crystal	symmetry	theory	theoretical electronic band gap [eV]
LiMn2AgN	P4/mmm	DFT-r2SCAN	0.0